Simulation summary

CCCHCHCO* → CHCHCC* + CO* on Rh(100); harmonic transition-state theory on r2SCAN+rVV10//rev-vdW-DF2 (remark: the same calculation in rev-vdW-DF2 missed its lab check on barriers); log10 of the rate constant of the forward reaction in s⁻¹ at 200 °C 7.1; log10 of the rate constant of the forward reaction in s⁻¹ at 300 °C 8.4; log10 of the rate constant of the forward reaction in s⁻¹ at 400 °C 9.2; log10 of the site-normalized backward rate constant in s⁻¹ at unit coverages, 300 °C 2.6
reaction Ir(cod)(Cp)* + O* → Ir(Cp)* + cyclo[CH(O)CH2CH2CHCHCH2CH2CH]* on Ir(100), cod: 1,5-cyclooctadiene; harmonic transition-state theory on optB88-vdW//rev-vdW-DF2 (remark: the same calculation in rev-vdW-DF2 missed its lab check on barriers; the path may rise further; only an estimate, as no saddle converged); 200 °C forward rate constant per site at unit coverages, log10(k/s⁻¹) -6.0; 300 °C forward rate constant per site at unit coverages, log10(k/s⁻¹) -2.7; 400 °C forward rate constant per site at unit coverages, log10(k/s⁻¹) -0.3; log10 of the site-normalized backward rate constant in s⁻¹ at unit coverages, 300 °C -25.7